Simulation summary

crystal	system	theory	remark	preferred charge state for a Fermi level at the Si valence-band edge [e]	charge state of lowest formation energy at the Si conduction band minimum [e]
nitrided SiO2 layer on Si(110)	Si dangling bond (backed by three Si, a centre of the Pb family) near the interface, 1.0 Å into the Si from interface 2	HSE06	one site in one model; shallow levels aren't counted	1	-1